First-principles data

Compound & Space group & System & Functional & Result \\
\hline
RhV$_{4}$Nb & F-43m & - & hybrid DFT (HSE06) & volume 14.0 Å³/atom \\
BiSnGa & I4mm & - & mBEEF & density of states within about 0.2 eV of the Fermi level 0.486 states/eV per atom; mean Fermi velocity 11.28 10⁵ m/s \\
AuAgK$_{2}$Rb$_{2}$P$_{2}$ & Pm & -1.5% biaxial strain in the (010) plane & DFT (r2SCAN) & energy relative to the unstrained cell 2.131 meV/atom; mean in-plane stress, positive in tension -0.763 GPa \\
21H-SiC & - & +2% biaxial strain in the (0001) plane & hybrid DFT (HSE06) & strain normal to the (0001) plane -0.384 % \\
TaNbCo & P4/nbm & - & optPBE-vdW & density of states within about 0.4 eV of the Fermi level 0.971 states/eV per atom \\
Ni$_{5}$Co$_{6}$Ir & Cmmm & - & hybrid DFT (HSE06) & density of states within about 0.4 eV of the Fermi level 0.409 states/eV per atom; spin polarisation near the Fermi level -45.61 %; largest spin moment on one atom 2.180 μB \\
PtTi$_{3}$S$_{8}$ & P-3m1 & - & r2SCAN+D3(BJ) & volume 19.1 Å³/atom \\
TaVSiC$_{3}$ & P3m1 & +0.5% uniaxial strain along [1-100] & DFT-PBEsol & volume 11.8 Å³/atom \\